{"compound": "Sr2Y2Fe4O11", "space_group": "Pm", "method": "r2SCAN", "net moment [μB per atom]": 0.0}
{"compound": "SrPd2Zn2", "space_group": "I4/mmm", "method": "r²SCAN+rVV10", "density [g/cm³]": 7.31, "energy above competing phases [meV/atom]": 56, "cohesive energy [eV/atom]": 3.38, "states at Fermi level [per eV per atom]": 0.30}
{"compound": "half-Heusler ScPdSb", "space_group": "F4̄3m, cubic", "method": "r2SCAN", "energy of formation [eV per atom]": -1.1}
{"compound": "Na₆(C₂)(CN₂)₂", "space_group": "Fmmm, orthorhombic", "method": "r2SCAN", "density [g/cm³]": 2.11, "cohesive energy [eV/atom]": 4.37}